DFT results

We ran DFT-r2SCAN on tetragonal CsO2 (+3% equibiaxial strain in (110)) and found that its lattice strain perpendicular to the (110) planes is -0.863 %. We ran DFT-PBEsol on Al2 As3 B1 [I-4m2, tetragonal] (-1% equibiaxial strain in (110)) and found that its lattice strain perpendicular to the (110) planes is 0.969 %. When OsAl2 intermetallic [I4/mmm, tetragonal] (-0.5% equibiaxial strain in (110)) is calculated with DFT-PBEsol, the lattice strain perpendicular to the (110) planes is 0.244 %. When Ta2Si [I4/mcm] (+3% biaxial strain in the (110) plane) is calculated with DFT-PBEsol, the lattice strain perpendicular to the (110) planes is -2.031 %. We ran DFT-PBEsol on barium sulfide (BaS3) [P-42_1m, tetragonal] (-2% equibiaxial strain in (110)) and found that its lattice strain perpendicular to the (110) planes is 0.881 %. We ran DFT-PBEsol on AlBN2 [P-4m2] (-2% biaxial strain in the (110) plane) and found that its lattice strain perpendicular to the (110) planes is 1.810 %. We ran DFT-PBEsol on rutile-type OsO2 (-3% equibiaxial strain in (110)) and found that its lattice strain perpendicular to the (110) planes is 1.640 %. When In [I4/mmm, tetragonal] (+1.5% equibiaxial strain in (110)) is calculated with DFT-PBEsol, the lattice strain perpendicular to the (110) planes is -3.407 %.